1. TaMo2Se2Te4 [P3m1], neutral Mo-on-Ta antisite, 36-atom cell, from the pure elements: r2SCAN+rVV10 formation energy E$_{f}$ 0.65 eV
2. tetragonal Nb$_{5}$TaW$_{2}$ [I4/mmm]: PBEsol average volume per atom 17.0 Å³ per atom
3. orthorhombic AlBaCu$_{2}$(010) surface [Pmmn], film 3.5 angstroms in thickness: HSE06 (remark: doubtful) workfunction 3.58 eV
4. rhombohedral C$_{4}$NbTa$_{2}$V [R$\bar{3}$m], $\mathrm{Mo_{Nb}}$, 1 of 4 replaced: HISS electronic DOS in a window of about ±0.4 eV centered on the Fermi energy 0.270 states/eV per atom
5. rhombohedral Ba$_{3}$O$_{9}$W$_{2}$ [R$\bar{3}$m], $\mathrm{Sc_{Ba}}$ (site 2 of 2), 1 of 6 replaced: HSE06 calculated largest spacing between adjacent energy levels near the Fermi level 3.233 eV, calculated gap between the highest occupied and lowest unoccupied levels 0.000 eV, maximum site-projected spin moment 0.450 μB
6. monoclinic CrNbTe$_{5}$(010) surface [P2$_{1}$/m], film 5.7 angstroms in thickness: PBEsol+DMFT highest long-lived on-site d-electron moment in the paramagnetic (PM) phase 4.028 μB, largest equal-time local magnetic moment of any d shell 4.159 μB
7. orthorhombic BaGeNi(100) surface [Pnma], film 8.8 angstroms in thickness: LDA (remark: doubtful: it includes the strain energy of another functional's geometry) surface energy γ 0.80 J/m²
8. monoclinic LiH$_{4}$AsCO$_{3}$ [P2$_{1}$/c]: PBEsol hole effective mass m$_{h}$* harmonically averaged over directions 4.672 mₑ
9. orthorhombic Cu$_{2}$HgS$_{4}$Si [Pmn2$_{1}$], $\mathrm{Sn_{S}}$ (site 1 of 3), 1 of 16 replaced: PBEsol calculated largest spacing between adjacent energy levels near the Fermi level 0.355 eV, calculated gap between the highest occupied and lowest unoccupied levels 0.355 eV
10. monoclinic Ge$_{8}$S$_{3}$Se$_{3}$Te$_{2}$ [Cm], two-dimensional structure, 1 monolayer: LDA (remark: doubtful) ionization potential 4.90 eV
11. monoclinic C$_{3}$O$_{2}$Zr$_{6}$(110) surface [C2/m], film 14.1 angstroms in thickness: LDA workfunction 2.67 eV
12. trigonal Mo$_{2}$S$_{5}$Te$_{3}$W$_{2}$ [P3m1], neutral $\mathrm{S_{Te}}$ (site 2 of 3), 48-atom cell, μ$_{i}$ = μ$_{i}$(pure element): HSE06 (remark: doubtful: it includes the strain energy of another functional's geometry) formation energy E$_{f}$ -1.26 eV